Crystal	Space group	Case	Functional	Remark	Distance from tungsten to the closest atom in its first coordination shell [angstrom]	Distance from W to its farthest first-shell neighbor [angstrom]
monoclinic W₂MoSi₆	C2/m, No. 12	-	GGA-PBE	-	2.625	2.635
ZnCd2WN4	Pc	-	r²SCAN	-	1.866	1.891
WSTe	Pm	-	r2SCAN+D3(BJ)	-	2.402	2.914
TiW	P21/m	-	GGA-PBEsol	-	2.679	3.249
WO3	Pm-3m	+0.8% biaxial strain in the (110) plane	DFT-LDA	doubtful	1.883	1.897
monoclinic WCr₃O₁₂	Pm, No. 6	-	rVV10	-	1.718	1.911
monoclinic Ta₂WC₃	C2/m, No. 12	-	GGA-PBEsol	-	2.190	2.196
Cr2WMoN4	Cm	-	GGA-PBE	-	2.075	2.148
Hf2WVO8	C2/m	-	GGA-PBE	-	1.953	2.003
monoclinic HfWO₄	P2₁, No. 4	-	r²SCAN	-	2.025	2.156
monoclinic WMoP₂As₂	Cm, No. 8	-	GGA-PBEsol	-	2.465	2.586
monoclinic Hf₂WTiO₈	Pm, No. 6	-	GGA-PBEsol	-	1.898	2.044